Calculated properties

Compound & Symmetry & Case & Functional & Result \\
\hline
Nb3GeH & P42/mmc, No. 131 & - & r2SCAN & phonon-limited resistivity at 300 K along the best direction in r2SCAN 99.97 μΩ cm; ratio of the highest to the lowest resistivity by direction in r2SCAN 1.01; phonon-limited resistivity at 77 K by Ziman's formula in r2SCAN 14.19 μΩ cm; rise of the phonon-limited resistivity with temperature at 300 K 0.368 % per K; Drude lifetime of the electrons at 300 K in r2SCAN 9.2 fs; plasma energy in r2SCAN 2.30 eV \\
Li10Hf2MoN8 & P21 & - & r²SCAN, averaged at 300 K & mean hole mass 0.75 mₑ \\
CaRhSb & Pnma & - & r2SCAN & formation energy -0.9 eV per atom \\
K4TeS2 & R-3m, No. 166 & temperature: 300 & Boltzmann equation in r²SCAN+rVV10 & mean lattice thermal conductivity at 300 K by the Boltzmann equation in r2SCAN 1.20 W/(m K) \\